DFT (r2SCAN) gives cubic CaPdGe₃ in Pm3̄n a density ρ of 6.30 g cm⁻³, an atomisation energy per atom of 4.00 eV/atom and an electronic density of states at the Fermi level N(E_F) of 0.247 per eV per atom.
DFT (r2SCAN) gives triclinic MnSc₄AlNb₆O₂₄ in P1̄ a density ρ of 4.93 g cm⁻³ and an atomisation energy per atom of 6.77 eV/atom.
As measured, MoSi2 (tetragonal, I4/mmm) has a density of 6.24 g/cm³ (X-ray density). DFT (r2SCAN) predicts that orthorhombic molybdenum disilicide in Cccm (ISPIN = 1) has a density ρ of 6.32 g cm⁻³, an atomisation energy per atom of 5.43 eV/atom and an electronic density of states at the Fermi level N(E_F) of 0.021 per eV per atom.
DFT (r2SCAN) gives monoclinic Y₃Hf₂N₅ in C2/m a density ρ of 8.73 g cm⁻³, an energy relative to competing phases of 12 meV atom⁻¹, an atomisation energy per atom of 6.87 eV/atom and an electronic density of states at the Fermi level N(E_F) of 0.19 per eV per atom.
As measured, RhBi2 (β) has a density of 11.4 g/cm³ (X-ray). r²SCAN+rVV10 gives RhBi2 in P31m a density ρ of 11.42 g cm⁻³, an energy relative to competing phases of 68 meV atom⁻¹, an atomisation energy per atom of 3.77 eV/atom and an electronic density of states at the Fermi level N(E_F) of 0.47 per eV per atom.
r²SCANh gives triclinic Ba₂₄UMo₇O₄₈ in P1̄ a density ρ of 6.09 g cm⁻³ and an energy relative to competing phases of 23 meV atom⁻¹.
Measurements on GeTe (R3m) find a density of 6.19 g/cm³ (298 K) and a cohesive energy of 589 kJ/mol (heats of formation). r²SCAN+rVV10 predicts that orthorhombic germanium telluride in Pnma has a density ρ of 5.84 g cm⁻³, an energy relative to competing phases of 58 meV atom⁻¹ and an atomisation energy per atom of 3.28 eV/atom.
DFT (r2SCAN) gives monoclinic Na₈Th₃ZrTe₁₂ in C2 a density ρ of 5.28 g cm⁻³, an energy relative to competing phases of 4 meV atom⁻¹ and an atomisation energy per atom of 3.79 eV/atom.
r²SCAN+rVV10 predicts that tetragonal BaSc₂RuSb in I4/mmm has a density ρ of 5.73 g cm⁻³, an atomisation energy per atom of 4.93 eV/atom and an electronic density of states at the Fermi level N(E_F) of 0.189 per eV per atom.
r²SCAN+rVV10 predicts that rhombohedral ordered In₀.₈Al₀.₂As in R3m has a density ρ of 5.29 g cm⁻³, an energy relative to competing phases of 16 meV atom⁻¹ and an atomisation energy per atom of 3.35 eV/atom.
DFT (r2SCAN) gives W2B2C in P63/mmc a density ρ of 13.49 g cm⁻³, an energy relative to competing phases of 14 meV atom⁻¹, an atomisation energy per atom of 7.48 eV/atom and an electronic density of states at the Fermi level N(E_F) of 0.09 per eV per atom.
DFT (r2SCAN) predicts that orthorhombic platinum digermanide in Pnnm has a density ρ of 10.62 g cm⁻³, an energy relative to competing phases of 16 meV atom⁻¹, an atomisation energy per atom of 4.79 eV/atom and an electronic density of states at the Fermi level N(E_F) of 0.34 per eV per atom.
DFT (r2SCAN) gives rhombohedral Au₂Al₃Pb in R3̄m a density ρ of 9.00 g cm⁻³, an atomisation energy per atom of 3.75 eV/atom and an electronic density of states at the Fermi level N(E_F) of 0.329 per eV per atom.
DFT-PBEsol gives Ti9Nb3Sn3C8As3 in Pm a density ρ of 6.43 g cm⁻³, an energy relative to competing phases of 52 meV atom⁻¹ and an electronic density of states at the Fermi level N(E_F) of 0.45 per eV per atom.
DFT (r2SCAN) gives MgSeO4·3H2O in P213 a density ρ of 2.59 g cm⁻³, an energy relative to competing phases of 17 meV atom⁻¹ and an atomisation energy per atom of 3.80 eV/atom.
r²SCAN+rVV10 predicts that cubic Ba₄Te₃ in I4̄3d has a density ρ of 5.60 g cm⁻³, an energy relative to competing phases of 83 meV atom⁻¹, an atomisation energy per atom of 4.07 eV/atom and an electronic density of states at the Fermi level N(E_F) of 0.67 per eV per atom.